First-principles data

Crystal; Symmetry; Case; Theory; Remark; Result
CoPtPdMn intermetallic; Pmmm, No. 47; -; PET-OMat-S (machine-learned potential); not the ground state; "VRH shear modulus G 86.23 GPa; VRH Young's modulus 214.3 GPa; Poisson's ratio ν_H in the Hill approximation 0.243; polycrystalline longitudinal elastic wave velocity v_l 4.515 km/s; v_t (polycrystal) 2.631 km/s; Debye characteristic temperature from elastic data 361.9 K"
Sr₂H₂ClBr; P4mm, No. 99; +0.8% [100] uniaxial strain; PBEsol; -; volume per atom 20.0 A^3/atom